Computed values

crystal, system, method, remark, lattice thermal conductivity at 300 K with a boundary scattering length of 20 nm [W/mK], lattice thermal conductivity at 300 K with a boundary scattering length of 100 nm [W/mK], lattice thermal conductivity at 300 K with a boundary scattering length of 1000 nm [W/mK]
bixbyite In₂O₃, "Ru_{In}, S6-symmetric In site, charge +2, 3 unpaired electrons, no free-carrier scattering, 1e20 defects/cm³", HSE06 (partly with r²SCAN force constants) + T-matrix and Boltzmann transport, the same calculation in r2SCAN missed its lab check on dopants that give free carriers; the defect's scattering is probably a little low; leaves out scattering by the defect's spin or reorientation; the change in the bonds probably reaches beyond the atoms calculated, 3.48, 5.67, 9.45